Calculated properties

| formula | symmetry | theory | result |
|---|---|---|---|
| ScCdPd₄ | F-43m | MACE-MPA-0 (machine-learned potential) | VRH shear modulus G 42.60 GPa; E_VRH 114.1 GPa; elastic stiffness coefficient c11 157.2 GPa; elastic stiffness coefficient c12 99.46 GPa; elastic stiffness coefficient c44 55.29 GPa; Poisson's ratio ν_H in the Hill approximation 0.340 |
| N₂Se₃O₂ | C2/c | rVV10 | VRH shear modulus G 9.86 GPa; E_VRH 25.51 GPa; Poisson's ratio ν_H in the Hill approximation 0.293 |
| Zr₆WPt | I4/mmm | MACE-MPA-0 (machine-learned potential) | VRH shear modulus G 41.31 GPa; E_VRH 111.8 GPa; elastic stiffness coefficient c11 181.6 GPa; elastic stiffness coefficient c12 105.3 GPa; elastic stiffness coefficient c13 111.5 GPa; elastic stiffness coefficient c33 137.8 GPa |
| Al₂Tl₂SSe₃ | P3m1 | PET-OMAD-S (machine-learned potential) | VRH shear modulus G 27.08 GPa; E_VRH 69.80 GPa; elastic stiffness coefficient c11 91.85 GPa; elastic stiffness coefficient c12 37.25 GPa; elastic stiffness coefficient c13 34.79 GPa; elastic stiffness coefficient c33 98.88 GPa |